First-principles data

[r2SCAN+rVV10] Ga2Te3 in Imm2: magnetic moment = 0.00 μB per atom
[DFT-HSE06] rhombohedral AgAuGa2O4 in R-3m: formation energy = -1.24 eV per atom
[DFT-PBE] orthorhombic NbRhSi in Pnma: formation energy = -0.88 eV per atom
[r2SCAN+U] wolframite-type FeWO4: density = 7.45 g/cm³; vs experiment: density 7.52 g/cm³ (ferberite, monoclinic, X-ray)
[r2SCAN+U] Ruddlesden-Popper Sr3Cr2O7 in I4/mmm: volume = 12.3 Å³ per atom
[r2SCAN+rVV10] triclinic Fe(OH)Cl2·H2O in P1: lead of parallel spins over the best other order = -122 meV per magnetic atom
[r2SCAN+rVV10] tetragonal Cs2LiAgCl6 in I4/mmm: density = 3.64 g/cm³, energy above competing phases = 37 meV/atom, cohesive energy = 3.02 eV/atom
[DFT-r2SCAN] Lu3Mg2CrS8 in R-3m: magnetic moment = 0.00 μB per atom